Calculated properties

With HISS, we obtain for an O vacancy in amorphous InGaZnO4 of low density (5.53 g/cm³) (168-atom sample no. 3, Fermi level at the conduction band minimum, against ½O2) (remark: a learned potential made the glass; not checked against measurements; corrected for the glass's own relaxation) a ΔE_f(min) + ΔE_m(long-range) for charge state +2 of 4.96 eV.